Simulation summary

compound  system  theory  remark  metastable transition level ε(2+/1+) measured from the VBM [eV]  metastable transition level ε(2+/1+) measured down from the CBM [eV]  metastable transition level ε(1+/0) measured from the VBM [eV]  metastable transition level ε(1+/0) measured down from the CBM [eV]  metastable transition level ε(0/1-) measured from the VBM [eV]  metastable transition level ε(0/1-) measured down from the CBM [eV]
monoclinic HfO2  pair made of a S substitutional on O and a La substitutional on Hf  HSE06  a level of La_Hf–S_O may be missing  1.20  4.49  2.65  3.03  1.95  3.74